First-principles data

- tetragonal SnBeAg₂Se₄ (#121): r²SCAN+rVV10 shifted to the HSE06 gap refractive index at long wavelengths 2.90, electronic permittivity 8.42, refractive index at 589 nm 2.65, birefringence at long wavelengths 0.099, birefringence at 589 nm 0.736, onset of direct absorption at 1 per μm 0.73 eV
- tetragonal AgK₄F₅ (#87): r2SCAN meta-GGA volume 17.9 Å³ per atom